Computed values

When KLi2As in R3m is calculated with SCAN, the mean electron mass is 0.22 m_e.

When CaTlSeI in No. 160 is calculated with rVV10 (remark: doubtful), the mean electron mass is 1.27 m_e.

We ran AM05 on KAuH2 in Immm and found that its mean electron mass is 0.35 m_e.

When Tl₂CdGeS₄ in No. 121 is calculated with DFT (PBEsol), the mean electron mass is 0.43 m_e.

When Ga₂Al₂BiSb₃ in No. 5 is calculated with DFT (r2SCAN), the mean electron mass is 0.04 m_e.

When Ag₃TeF in No. 146 is calculated with r2SCAN+D3(BJ), the mean electron mass is 0.49 m_e.

When Zr2TiPt3GeSi2 in Imm2 is calculated with DFT (r2SCAN) (remark: doubtful), the mean electron mass is 0.79 m_e.

We ran DFT (r2SCAN) on Ca₃S₂Te in No. 164 and found that its mean electron mass is 0.41 m_e.